[ωB97X-D3(BJ)] homogeneous gas reaction Ta(CH3)3Cl2 + F → Ta(CH2)(CH3)2Cl2 + HF (abstraction by F): Hirshfeld charge of Ta in the first product = 0.65 e, F-H bond length in the second product (bond formed by the reaction) = 0.93 angstrom, F–H Mayer bond order in the second product (new bond) = 0.97, F Hirshfeld charge (product 2) = -0.22 e